Calculated properties

vdW-DF3-opt2 predicts that Au2CdZn (space group P4/mmm) (started as P4/mmm) (remark: doubtful: it includes the strain energy of another functional's geometry) has a heat of formation of -0.20 eV per atom. SG4 predicts that Ag7Al (space group Fmmm) (remark: doubtful: it includes the strain energy of another functional's geometry) has a heat of formation of -0.04 eV per atom. GAM gives MnInAgTe2 (space group I-4m2) (remark: doubtful: it includes the strain energy of another functional's geometry) a heat of formation of 0.00 eV per atom. r²SCAN+D3(BJ) predicts that InBiS3 (space group Cmc2_1) has a heat of formation of -0.62 eV per atom.